Relaxed structures from a DFT study of interstitial C at the coincidence interface of tetragonal MoSi2(110) with N-terminated WC-type TaN(0001)

They can include metastable forms and reference structures, such as a clean host or a free molecule. Learned potentials proposed many of the starting structures, and made any amorphous part.

A slab (CMo26N36Si52Ta27), relaxed in r2SCAN with the first 30 atoms held:
142
Lattice="9.0347 0 0 4.4959 7.8367 0 0 0 36.56" pbc="T T F"
Ta 1.524 0.861 13.285
Ta 4.496 0.863 13.322
Ta 2.999 3.505 13.303
Ta 4.472 6.081 13.3
Ta 7.511 6.122 13.287
Ta 10.539 6.083 13.31
Ta 7.519 0.87 13.385
Ta 6.007 3.479 13.376
Ta 9.02 3.482 13.363
N 9.16 1.657 14.522
N 10.509 4.342 14.503
N 4.483 4.357 14.505
N 7.504 4.51 14.52
N 12.018 6.946 14.511
N 2.969 1.717 14.634
N 5.902 1.678 14.597
N 5.995 6.963 14.581
N 8.972 6.95 14.637
Si 9.589 1.343 16.235
Si 7.448 5.036 16.233
Si 5.285 6.551 16.226
Mo 7.471 7.817 16.174
Si 5.327 1.342 16.294
Si 2.987 2.552 16.283
Si 9.707 6.548 16.286
Mo 5.165 3.935 16.488
Mo 9.79 3.927 16.455
Mo 11.992 7.749 16.491
Si 11.974 5.192 16.64
Si 7.537 2.621 16.73
N 6.027 1.749 6.52
N 9.043 1.748 6.514
N 3.018 1.75 6.503
N 4.517 4.361 6.507
N 7.527 4.364 6.513
N 10.538 4.361 6.506
N 6.013 6.973 6.497
N 9.027 6.974 6.504
N 12.038 6.976 6.509
Ta 1.507 0.871 7.495
Ta 4.515 0.873 7.505
Ta 7.528 0.877 7.516
Ta 3.004 3.484 7.493
Ta 6.018 3.485 7.514
Ta 9.023 3.484 7.51
Ta 4.505 6.1 7.492
Ta 7.513 6.101 7.496
Ta 10.524 6.1 7.495
N 3.004 1.74 9.08
N 6.017 1.742 9.1
N 9.018 1.742 9.092
N 4.506 4.349 9.082
N 7.51 4.347 9.091
N 10.519 4.351 9.08
N 5.998 6.965 9.075
N 9.011 6.968 9.081
N 12.021 6.973 9.084
Ta 1.5 0.871 10.449
Ta 2.999 3.482 10.449
Ta 4.496 6.095 10.448
Ta 7.509 6.096 10.45
Ta 4.512 0.871 10.463
Ta 7.522 0.872 10.477
Ta 6.011 3.482 10.474
Ta 9.019 3.482 10.466
Ta 10.52 6.096 10.451
N 5.99 6.96 11.848
N 6.012 1.74 11.904
N 9.031 1.742 11.881
N 3.007 1.754 11.862
N 4.5 4.353 11.856
N 7.516 4.359 11.879
N 10.523 4.353 11.855
N 9.024 6.963 11.864
N 12.022 6.965 11.859
Si 6.376 7.182 18.544
Si 4.073 0.616 18.607
Mo 1.847 1.939 18.63
Mo 8.608 5.863 18.63
Si 8.632 0.599 18.666
Mo 6.339 1.929 18.705
Si 4.108 3.24 18.666
Si 10.848 4.54 18.712
Si 6.327 4.578 18.666
Mo 4.103 5.865 18.712
Si 10.862 7.177 18.667
Si 8.643 3.263 18.769
Si 5.231 1.286 20.94
Si 9.769 1.288 20.917
Si 2.954 2.579 20.907
Si 7.468 2.582 20.946
Mo 5.229 3.893 20.937
Mo 9.746 3.902 20.939
Si 7.491 5.222 20.92
Si 12.022 5.22 20.934
Si 5.213 6.509 20.93
Si 9.715 6.505 20.906
Mo 7.472 7.816 20.91
Mo 11.986 7.824 20.932
Si 4.084 0.624 23.186
Si 8.615 0.623 23.188
Mo 1.84 1.941 23.184
Mo 6.361 1.934 23.189
Si 4.105 3.253 23.187
Si 8.633 3.255 23.195
Si 6.34 4.55 23.195
Si 10.869 4.549 23.21
Mo 4.09 5.863 23.188
Mo 8.61 5.856 23.19
Si 6.354 7.168 23.195
Si 10.874 7.166 23.18
Si 5.218 1.295 25.43
Si 7.481 2.607 25.416
Mo 5.209 3.911 25.428
Mo 7.47 7.804 25.448
Mo 11.994 7.806 25.449
Si 0.738 1.288 25.454
Si 2.953 2.587 25.468
Mo 9.751 3.91 25.471
Si 7.5 5.218 25.469
Si 12.01 5.211 25.494
Si 5.221 6.505 25.508
Si 9.731 6.496 25.462
Si 8.553 0.736 27.62
Mo 6.354 2.002 27.553
Si 4.057 0.644 27.7
Mo 1.783 1.901 27.674
Si 8.564 3.299 27.707
Si 6.367 4.541 27.651
Mo 4.163 5.753 27.727
Mo 8.674 5.873 27.709
Si 10.742 7.343 27.669
Si 4.136 3.16 27.75
Si 10.973 4.439 27.771
Si 6.447 7.088 27.817
Si 7.148 0.86 29.633
Mo 11.238 6.163 29.694
Mo 4.841 7.695 29.703
Si 9.356 4.593 29.817
Si 9.7 2.299 29.908
Si 3.785 4.09 30.004
C 4.271 5.818 29.964

A slab (Mo26N36Si52Ta27), relaxed in r2SCAN with the first 30 atoms held:
141
Lattice="9.0347 0 0 4.4959 7.8367 0 0 0 36.56" pbc="T T F"
Ta 1.524 0.861 13.285
Ta 4.496 0.863 13.322
Ta 2.999 3.505 13.303
Ta 4.472 6.081 13.3
Ta 7.511 6.122 13.287
Ta 10.539 6.083 13.31
Ta 7.519 0.87 13.385
Ta 6.007 3.479 13.376
Ta 9.02 3.482 13.363
N 9.16 1.657 14.522
N 10.509 4.342 14.503
N 4.483 4.357 14.505
N 7.504 4.51 14.52
N 12.018 6.946 14.511
N 2.969 1.717 14.634
N 5.902 1.678 14.597
N 5.995 6.963 14.581
N 8.972 6.95 14.637
Si 9.589 1.343 16.235
Si 7.448 5.036 16.233
Si 5.285 6.551 16.226
Mo 7.471 7.817 16.174
Si 5.327 1.342 16.294
Si 2.987 2.552 16.283
Si 9.707 6.548 16.286
Mo 5.165 3.935 16.488
Mo 9.79 3.927 16.455
Mo 11.992 7.749 16.491
Si 11.974 5.192 16.64
Si 7.537 2.621 16.73
N 6.027 1.749 6.52
N 9.043 1.748 6.514
N 3.018 1.75 6.503
N 4.517 4.361 6.507
N 7.527 4.364 6.513
N 10.538 4.361 6.506
N 6.013 6.973 6.498
N 9.027 6.974 6.504
N 12.038 6.976 6.509
Ta 1.507 0.871 7.495
Ta 4.515 0.873 7.505
Ta 7.528 0.877 7.516
Ta 3.004 3.484 7.493
Ta 6.018 3.485 7.514
Ta 9.023 3.484 7.51
Ta 4.505 6.1 7.492
Ta 7.513 6.101 7.496
Ta 10.524 6.1 7.495
N 3.004 1.74 9.08
N 6.017 1.742 9.1
N 9.018 1.742 9.092
N 4.506 4.349 9.082
N 7.51 4.347 9.091
N 10.519 4.351 9.08
N 5.998 6.965 9.075
N 9.011 6.968 9.081
N 12.021 6.973 9.084
Ta 1.5 0.871 10.449
Ta 2.999 3.482 10.449
Ta 4.496 6.095 10.448
Ta 7.509 6.096 10.45
Ta 4.512 0.871 10.463
Ta 7.522 0.872 10.477
Ta 6.011 3.482 10.474
Ta 9.019 3.482 10.466
Ta 10.52 6.096 10.451
N 5.99 6.96 11.848
N 6.012 1.74 11.904
N 9.031 1.742 11.881
N 3.007 1.754 11.862
N 4.5 4.353 11.856
N 7.516 4.359 11.88
N 10.523 4.353 11.855
N 9.024 6.963 11.864
N 12.022 6.965 11.859
Si 6.376 7.182 18.545
Si 4.073 0.616 18.608
Mo 1.847 1.938 18.629
Mo 8.608 5.863 18.629
Si 8.632 0.599 18.666
Mo 6.338 1.929 18.705
Si 4.107 3.24 18.666
Si 10.848 4.54 18.713
Si 6.327 4.578 18.666
Mo 4.103 5.865 18.711
Si 10.862 7.176 18.668
Si 8.643 3.263 18.77
Si 5.231 1.286 20.942
Si 9.769 1.288 20.919
Si 2.954 2.579 20.908
Si 7.468 2.582 20.948
Mo 5.228 3.894 20.935
Mo 9.745 3.902 20.938
Si 7.491 5.223 20.92
Si 12.02 5.219 20.933
Si 5.213 6.509 20.931
Si 9.715 6.505 20.909
Mo 7.472 7.816 20.909
Mo 11.986 7.823 20.931
Si 4.084 0.622 23.188
Si 8.614 0.625 23.19
Mo 1.839 1.942 23.182
Mo 6.362 1.932 23.186
Si 4.103 3.252 23.185
Si 8.633 3.254 23.203
Si 10.868 4.549 23.213
Si 6.344 4.551 23.188
Mo 4.089 5.866 23.185
Mo 8.611 5.854 23.189
Si 6.354 7.169 23.197
Si 10.872 7.166 23.185
Si 5.22 1.295 25.44
Si 7.475 2.607 25.427
Mo 5.216 3.906 25.401
Mo 7.468 7.806 25.444
Si 9.77 1.29 25.465
Si 2.957 2.58 25.462
Mo 9.752 3.906 25.484
Si 7.496 5.213 25.474
Si 12.003 5.213 25.488
Si 5.223 6.51 25.494
Si 9.727 6.496 25.469
Mo 11.987 7.817 25.452
Si 8.554 0.717 27.642
Mo 6.344 2.005 27.58
Si 4.053 0.646 27.706
Mo 1.806 1.902 27.688
Si 4.127 3.216 27.665
Si 8.55 3.301 27.715
Si 6.326 4.544 27.67
Mo 4.143 5.76 27.661
Mo 8.656 5.868 27.7
Si 10.738 7.325 27.677
Si 11.001 4.426 27.828
Si 6.446 7.069 27.833
Si 7.137 0.752 29.632
Mo 11.15 6.126 29.715
Mo 4.93 7.699 29.715
Si 9.278 4.556 29.802
Si 9.658 2.274 29.868
Si 4.315 5.392 30.195

A slab (CMo26N36Si52Ta27), relaxed in r2SCAN with the first 30 atoms held:
142
Lattice="9.0347 0 0 4.4959 7.8367 0 0 0 36.56" pbc="T T F"
Ta 1.524 0.861 13.285
Ta 4.496 0.863 13.322
Ta 2.999 3.505 13.303
Ta 4.472 6.081 13.3
Ta 7.511 6.122 13.287
Ta 10.539 6.083 13.31
Ta 7.519 0.87 13.385
Ta 6.007 3.479 13.376
Ta 9.02 3.482 13.363
N 9.16 1.657 14.522
N 10.509 4.342 14.503
N 4.483 4.357 14.505
N 7.504 4.51 14.52
N 12.018 6.946 14.511
N 2.969 1.717 14.634
N 5.902 1.678 14.597
N 5.995 6.963 14.581
N 8.972 6.95 14.637
Si 9.589 1.343 16.235
Si 7.448 5.036 16.233
Si 5.285 6.551 16.226
Mo 7.471 7.817 16.174
Si 5.327 1.342 16.294
Si 2.987 2.552 16.283
Si 9.707 6.548 16.286
Mo 5.165 3.935 16.488
Mo 9.79 3.927 16.455
Mo 11.992 7.749 16.491
Si 11.974 5.192 16.64
Si 7.537 2.621 16.73
C 9.016 0.005 6.054
N 9.018 1.371 6.299
N 5.663 7.16 6.286
N 12.332 7.156 6.298
N 2.992 1.734 6.49
N 6.024 1.737 6.507
N 7.49 4.341 6.479
N 10.544 4.342 6.471
N 4.503 4.365 6.493
N 9.014 6.993 6.471
Ta 4.507 0.852 7.464
Ta 2.979 3.491 7.456
Ta 6.025 3.493 7.477
Ta 9.02 3.535 7.537
Ta 7.557 6.067 7.529
Ta 10.475 6.07 7.527
Ta 1.599 0.931 7.582
Ta 7.417 0.933 7.601
Ta 4.495 5.975 7.579
N 6.017 6.954 9.038
N 12.003 6.959 9.047
N 3.004 1.738 9.1
N 6.019 1.744 9.12
N 9.023 1.763 9.054
N 4.509 4.353 9.102
N 7.537 4.366 9.096
N 10.495 4.368 9.086
N 9.012 6.937 9.087
Ta 1.496 0.869 10.45
Ta 2.997 3.483 10.447
Ta 4.496 6.099 10.448
Ta 7.509 6.096 10.448
Ta 10.518 6.096 10.449
Ta 4.512 0.869 10.462
Ta 7.525 0.872 10.476
Ta 6.013 3.484 10.473
Ta 9.019 3.483 10.462
N 5.988 6.962 11.85
N 6.011 1.741 11.903
N 9.03 1.74 11.882
N 3.007 1.755 11.861
N 4.5 4.353 11.854
N 7.514 4.358 11.88
N 10.524 4.353 11.855
N 9.024 6.964 11.865
N 12.023 6.966 11.86
Si 6.377 7.183 18.543
Si 4.073 0.617 18.607
Mo 1.847 1.938 18.633
Mo 8.608 5.864 18.633
Si 8.632 0.6 18.667
Mo 6.339 1.929 18.708
Si 4.108 3.24 18.666
Si 10.847 4.539 18.712
Si 6.327 4.578 18.665
Mo 4.103 5.865 18.713
Si 10.863 7.178 18.668
Si 8.644 3.263 18.769
Si 5.233 1.287 20.944
Si 9.77 1.288 20.922
Si 2.953 2.578 20.907
Si 7.466 2.581 20.947
Mo 5.228 3.894 20.94
Mo 9.744 3.901 20.941
Si 7.491 5.223 20.918
Si 12.021 5.219 20.931
Si 5.215 6.511 20.925
Si 9.715 6.506 20.906
Mo 7.473 7.818 20.916
Mo 11.987 7.824 20.938
Si 4.086 0.627 23.192
Si 8.614 0.626 23.198
Mo 1.838 1.943 23.197
Mo 6.364 1.93 23.2
Si 4.104 3.25 23.183
Si 8.625 3.249 23.193
Si 6.344 4.547 23.193
Si 10.861 4.545 23.206
Mo 4.088 5.869 23.184
Mo 8.612 5.855 23.192
Si 6.359 7.174 23.189
Si 10.874 7.17 23.188
Mo 5.222 3.908 25.407
Si 12.017 5.202 25.425
Si 5.227 1.309 25.457
Si 9.763 1.29 25.475
Si 2.966 2.586 25.496
Si 7.481 2.602 25.458
Mo 9.742 3.903 25.481
Si 7.496 5.214 25.455
Si 5.228 6.512 25.462
Si 9.716 6.508 25.46
Mo 7.463 7.818 25.458
Mo 11.993 7.809 25.481
Mo 6.354 1.99 27.609
Si 6.38 4.529 27.62
Si 10.968 4.515 27.601
Mo 4.147 5.822 27.635
Si 4.077 0.664 27.716
Si 8.587 0.757 27.746
Mo 1.848 1.917 27.713
Mo 8.645 5.865 27.7
Si 10.73 7.319 27.672
Si 8.582 3.238 27.831
Si 6.473 7.117 27.811
Si 4.199 3.241 27.851
Mo 10.947 5.948 29.61
Mo 4.709 7.126 29.644
Si 7.105 0.586 29.674
Si 2.105 3.347 29.748
Si 8.949 4.488 29.855
Si 4.079 4.726 30.06

A slab (CMo26N36Si52Ta27), relaxed in r2SCAN with the first 30 atoms held:
142
Lattice="9.0347 0 0 4.4959 7.8367 0 0 0 36.56" pbc="T T F"
Ta 1.524 0.861 13.285
Ta 4.496 0.863 13.322
Ta 2.999 3.505 13.303
Ta 4.472 6.081 13.3
Ta 7.511 6.122 13.287
Ta 10.539 6.083 13.31
Ta 7.519 0.87 13.385
Ta 6.007 3.479 13.376
Ta 9.02 3.482 13.363
N 9.16 1.657 14.522
N 10.509 4.342 14.503
N 4.483 4.357 14.505
N 7.504 4.51 14.52
N 12.018 6.946 14.511
N 2.969 1.717 14.634
N 5.902 1.678 14.597
N 5.995 6.963 14.581
N 8.972 6.95 14.637
Si 9.589 1.343 16.235
Si 7.448 5.036 16.233
Si 5.285 6.551 16.226
Mo 7.471 7.817 16.174
Si 5.327 1.342 16.294
Si 2.987 2.552 16.283
Si 9.707 6.548 16.286
Mo 5.165 3.935 16.488
Mo 9.79 3.927 16.455
Mo 11.992 7.749 16.491
Si 11.974 5.192 16.64
Si 7.537 2.621 16.73
N 6.027 1.749 6.52
N 9.043 1.748 6.514
N 3.018 1.75 6.503
N 4.517 4.361 6.507
N 7.527 4.365 6.513
N 10.538 4.361 6.506
N 6.013 6.973 6.498
N 9.027 6.974 6.504
N 12.038 6.976 6.509
Ta 1.507 0.871 7.495
Ta 4.515 0.873 7.505
Ta 7.528 0.877 7.516
Ta 3.004 3.484 7.493
Ta 6.018 3.485 7.514
Ta 9.023 3.484 7.51
Ta 4.505 6.1 7.492
Ta 7.513 6.101 7.496
Ta 10.524 6.1 7.495
N 3.004 1.74 9.08
N 6.017 1.742 9.1
N 9.018 1.742 9.092
N 4.506 4.349 9.082
N 7.51 4.347 9.091
N 10.519 4.351 9.08
N 5.998 6.965 9.075
N 9.011 6.968 9.081
N 12.021 6.973 9.084
Ta 1.5 0.871 10.449
Ta 2.999 3.482 10.449
Ta 4.496 6.095 10.448
Ta 7.509 6.096 10.45
Ta 4.512 0.871 10.463
Ta 7.522 0.872 10.477
Ta 6.011 3.482 10.474
Ta 9.019 3.482 10.466
Ta 10.52 6.096 10.451
N 5.99 6.96 11.848
N 6.012 1.74 11.904
N 9.031 1.742 11.881
N 3.007 1.754 11.862
N 4.5 4.353 11.856
N 7.516 4.359 11.879
N 10.523 4.353 11.855
N 9.024 6.963 11.864
N 12.022 6.964 11.859
Si 6.375 7.182 18.545
Si 4.073 0.616 18.608
Mo 1.846 1.939 18.629
Mo 8.608 5.863 18.628
Si 8.632 0.599 18.667
Mo 6.338 1.929 18.704
Si 4.107 3.24 18.666
Si 10.848 4.54 18.713
Si 6.327 4.578 18.666
Mo 4.102 5.865 18.711
Si 10.861 7.177 18.667
Si 8.643 3.263 18.77
Si 5.23 1.286 20.94
Si 9.768 1.288 20.918
Si 2.953 2.579 20.908
Si 7.467 2.582 20.946
Mo 5.228 3.893 20.934
Mo 9.745 3.903 20.937
Si 7.49 5.222 20.919
Si 12.021 5.22 20.936
Si 5.212 6.509 20.932
Si 9.714 6.505 20.907
Mo 7.47 7.816 20.909
Mo 11.986 7.824 20.931
Si 4.08 0.622 23.187
Si 8.615 0.624 23.189
Mo 1.836 1.944 23.182
Mo 6.359 1.935 23.185
Si 4.104 3.255 23.19
Si 8.632 3.255 23.198
Si 6.34 4.551 23.191
Si 10.869 4.55 23.21
Mo 4.089 5.864 23.186
Mo 8.611 5.852 23.187
Si 6.35 7.168 23.197
Si 10.874 7.165 23.183
Si 5.215 1.293 25.423
Si 7.477 2.606 25.412
Mo 5.216 3.917 25.425
Mo 7.466 7.812 25.433
Mo 11.991 7.811 25.444
Si 9.769 1.282 25.465
Si 2.951 2.578 25.461
Mo 9.757 3.899 25.483
Si 7.493 5.225 25.472
Si 12.008 5.215 25.499
Si 5.228 6.511 25.532
Si 9.731 6.496 25.453
Mo 6.332 1.99 27.542
Si 8.532 0.724 27.64
Si 4.104 3.188 27.642
Si 4.064 0.637 27.689
Mo 1.791 1.889 27.707
Si 8.55 3.3 27.694
Si 6.372 4.502 27.718
Mo 4.134 5.754 27.726
Mo 8.674 5.873 27.667
Si 10.738 7.328 27.653
Si 10.976 4.419 27.819
Si 6.488 7.105 27.929
Si 7.021 0.802 29.647
Mo 11.175 6.202 29.722
Mo 4.834 7.703 29.717
Si 9.562 2.311 29.838
Si 9.272 4.606 29.806
Si 5.78 5.341 29.921
C 3.998 5.687 29.902

A slab (Mo26N36Si52Ta27), relaxed in r2SCAN with the first 30 atoms held:
141
Lattice="9.0347 0 0 4.4959 7.8367 0 0 0 36.56" pbc="T T F"
Ta 1.524 0.861 13.285
Ta 4.496 0.863 13.322
Ta 2.999 3.505 13.303
Ta 4.472 6.081 13.3
Ta 7.511 6.122 13.287
Ta 10.539 6.083 13.31
Ta 7.519 0.87 13.385
Ta 6.007 3.479 13.376
Ta 9.02 3.482 13.363
N 9.16 1.657 14.522
N 10.509 4.342 14.503
N 4.483 4.357 14.505
N 7.504 4.51 14.52
N 12.018 6.946 14.511
N 2.969 1.717 14.634
N 5.902 1.678 14.597
N 5.995 6.963 14.581
N 8.972 6.95 14.637
Si 9.589 1.343 16.235
Si 7.448 5.036 16.233
Si 5.285 6.551 16.226
Mo 7.471 7.817 16.174
Si 5.327 1.342 16.294
Si 2.987 2.552 16.283
Si 9.707 6.548 16.286
Mo 5.165 3.935 16.488
Mo 9.79 3.927 16.455
Mo 11.992 7.749 16.491
Si 11.974 5.192 16.64
Si 7.537 2.621 16.73
N 6.027 1.749 6.52
N 9.043 1.748 6.514
N 3.018 1.75 6.503
N 4.517 4.361 6.507
N 7.527 4.364 6.513
N 10.538 4.361 6.506
N 6.013 6.973 6.498
N 9.027 6.974 6.504
N 12.038 6.976 6.509
Ta 1.507 0.871 7.495
Ta 4.515 0.873 7.505
Ta 7.528 0.877 7.516
Ta 3.004 3.484 7.493
Ta 6.018 3.485 7.514
Ta 9.023 3.484 7.51
Ta 4.505 6.1 7.492
Ta 7.513 6.101 7.496
Ta 10.524 6.1 7.495
N 3.004 1.74 9.08
N 6.017 1.742 9.1
N 9.018 1.742 9.092
N 4.506 4.349 9.082
N 7.51 4.347 9.091
N 10.519 4.351 9.08
N 5.998 6.965 9.075
N 9.011 6.968 9.081
N 12.021 6.973 9.084
Ta 1.5 0.871 10.449
Ta 2.999 3.482 10.449
Ta 4.496 6.095 10.448
Ta 7.509 6.096 10.45
Ta 4.512 0.871 10.463
Ta 7.522 0.872 10.477
Ta 6.011 3.482 10.474
Ta 9.019 3.482 10.466
Ta 10.52 6.096 10.451
N 5.99 6.96 11.848
N 6.012 1.74 11.904
N 9.031 1.742 11.881
N 3.007 1.754 11.862
N 4.5 4.353 11.856
N 7.516 4.359 11.88
N 10.523 4.353 11.856
N 9.024 6.963 11.864
N 12.022 6.965 11.859
Si 6.376 7.182 18.544
Si 4.073 0.616 18.607
Mo 1.846 1.938 18.631
Mo 8.608 5.863 18.631
Si 8.631 0.599 18.667
Mo 6.338 1.929 18.705
Si 4.107 3.241 18.666
Si 10.847 4.539 18.712
Si 6.326 4.578 18.665
Mo 4.102 5.865 18.712
Si 10.862 7.177 18.667
Si 8.642 3.263 18.77
Si 5.231 1.286 20.938
Si 9.768 1.288 20.918
Si 2.952 2.579 20.907
Si 7.466 2.581 20.947
Mo 5.228 3.893 20.937
Mo 9.745 3.901 20.939
Si 7.491 5.223 20.92
Si 12.02 5.22 20.931
Si 5.213 6.509 20.929
Si 9.714 6.505 20.91
Mo 7.471 7.817 20.912
Mo 11.985 7.823 20.934
Si 4.085 0.625 23.182
Si 8.611 0.624 23.189
Mo 1.836 1.943 23.187
Mo 6.36 1.934 23.19
Si 4.104 3.252 23.182
Si 8.63 3.256 23.198
Si 10.861 4.549 23.208
Si 6.345 4.551 23.19
Mo 4.087 5.865 23.184
Mo 8.611 5.855 23.194
Si 6.357 7.17 23.196
Si 10.87 7.167 23.19
Si 5.213 1.287 25.442
Si 7.474 2.597 25.421
Mo 5.221 3.911 25.413
Mo 7.47 7.813 25.443
Si 9.76 1.29 25.468
Si 2.963 2.583 25.461
Mo 9.75 3.907 25.49
Si 7.491 5.216 25.499
Si 12.015 5.212 25.463
Si 5.227 6.502 25.466
Si 9.716 6.495 25.483
Mo 11.993 7.8 25.458
Mo 6.319 1.985 27.563
Si 8.527 0.748 27.666
Mo 1.783 1.915 27.686
Si 4.117 3.218 27.682
Si 8.57 3.263 27.716
Si 6.321 4.458 27.715
Si 11.022 4.463 27.729
Mo 4.128 5.809 27.657
Si 6.367 7.196 27.694
Si 10.69 7.319 27.683
Si 4.039 0.675 27.767
Mo 8.619 5.839 27.752
Si 7.032 0.798 29.643
Si 6.658 5.867 29.63
Mo 11.389 6.154 29.617
Mo 4.737 7.493 29.708
Si 9.648 4.348 29.78
Si 9.704 2.033 30

A slab (Mo26N36Si52Ta27), relaxed in r2SCAN with the first 30 atoms held:
141
Lattice="9.0347 0 0 4.4959 7.8367 0 0 0 36.56" pbc="T T F"
Ta 1.524 0.861 13.285
Ta 4.496 0.863 13.322
Ta 2.999 3.505 13.303
Ta 4.472 6.081 13.3
Ta 7.511 6.122 13.287
Ta 10.539 6.083 13.31
Ta 7.519 0.87 13.385
Ta 6.007 3.479 13.376
Ta 9.02 3.482 13.363
N 9.16 1.657 14.522
N 10.509 4.342 14.503
N 4.483 4.357 14.505
N 7.504 4.51 14.52
N 12.018 6.946 14.511
N 2.969 1.717 14.634
N 5.902 1.678 14.597
N 5.995 6.963 14.581
N 8.972 6.95 14.637
Si 9.589 1.343 16.235
Si 7.448 5.036 16.233
Si 5.285 6.551 16.226
Mo 7.471 7.817 16.174
Si 5.327 1.342 16.294
Si 2.987 2.552 16.283
Si 9.707 6.548 16.286
Mo 5.165 3.935 16.488
Mo 9.79 3.927 16.455
Mo 11.992 7.749 16.491
Si 11.974 5.192 16.64
Si 7.537 2.621 16.73
N 6.027 1.749 6.52
N 9.043 1.748 6.514
N 3.018 1.75 6.503
N 4.517 4.361 6.507
N 7.527 4.364 6.513
N 10.538 4.361 6.506
N 6.013 6.973 6.497
N 9.027 6.974 6.504
N 12.038 6.976 6.509
Ta 1.507 0.871 7.495
Ta 4.515 0.873 7.505
Ta 7.528 0.877 7.516
Ta 3.004 3.484 7.493
Ta 6.018 3.485 7.514
Ta 9.023 3.484 7.51
Ta 4.505 6.1 7.492
Ta 7.513 6.101 7.496
Ta 10.524 6.1 7.495
N 3.004 1.74 9.08
N 6.017 1.742 9.1
N 9.018 1.742 9.092
N 4.506 4.349 9.082
N 7.51 4.347 9.091
N 10.519 4.351 9.08
N 5.998 6.965 9.075
N 9.011 6.968 9.081
N 12.021 6.973 9.084
Ta 1.5 0.871 10.449
Ta 2.999 3.482 10.449
Ta 4.496 6.095 10.448
Ta 7.509 6.096 10.45
Ta 4.512 0.871 10.463
Ta 7.522 0.872 10.477
Ta 6.011 3.482 10.474
Ta 9.019 3.482 10.466
Ta 10.52 6.096 10.451
N 5.991 6.96 11.848
N 6.012 1.74 11.904
N 9.031 1.742 11.881
N 3.007 1.754 11.862
N 4.5 4.353 11.856
N 7.516 4.358 11.88
N 10.523 4.353 11.856
N 9.024 6.963 11.864
N 12.022 6.965 11.859
Si 6.376 7.182 18.543
Si 4.073 0.616 18.606
Mo 1.846 1.938 18.633
Mo 8.608 5.863 18.633
Si 8.631 0.598 18.667
Mo 6.339 1.929 18.708
Si 4.108 3.24 18.665
Si 10.848 4.54 18.711
Si 6.326 4.578 18.665
Mo 4.102 5.864 18.715
Si 10.863 7.177 18.667
Si 8.643 3.263 18.768
Si 5.231 1.285 20.939
Si 9.769 1.286 20.92
Si 2.953 2.577 20.906
Si 7.467 2.58 20.943
Mo 5.229 3.893 20.941
Mo 9.746 3.9 20.94
Si 7.492 5.223 20.918
Si 12.023 5.22 20.931
Si 5.215 6.509 20.927
Si 9.715 6.505 20.911
Mo 7.471 7.817 20.913
Mo 11.987 7.823 20.942
Si 4.082 0.62 23.185
Si 8.615 0.623 23.196
Mo 1.837 1.941 23.191
Mo 6.359 1.931 23.196
Si 4.104 3.25 23.181
Si 8.627 3.254 23.188
Si 10.864 4.547 23.198
Si 6.348 4.55 23.19
Mo 4.093 5.864 23.192
Mo 8.611 5.856 23.191
Si 6.357 7.17 23.197
Si 10.874 7.166 23.196
Si 5.217 1.279 25.43
Si 7.483 2.582 25.408
Mo 5.221 3.917 25.426
Si 2.991 5.209 25.436
Mo 7.465 7.816 25.447
Si 9.767 1.29 25.477
Si 2.952 2.585 25.474
Mo 9.742 3.905 25.456
Si 7.492 5.221 25.496
Si 5.228 6.512 25.496
Si 9.715 6.499 25.479
Mo 12.009 7.79 25.491
Mo 6.352 1.936 27.553
Si 10.896 4.638 27.594
Si 4.058 0.634 27.744
Mo 1.84 1.996 27.685
Si 4.188 3.131 27.669
Si 8.578 3.204 27.674
Si 6.372 4.403 27.687
Mo 4.126 5.782 27.697
Mo 8.615 5.837 27.721
Si 10.721 7.291 27.711
Si 8.609 0.715 27.789
Si 6.342 7.313 27.788
Si 6.561 5.777 29.536
Si 2.987 3.667 29.609
Si 7.001 0.82 29.677
Si 9.595 4.08 29.673
Mo 11.307 6.102 29.727
Mo 4.442 7.195 29.854
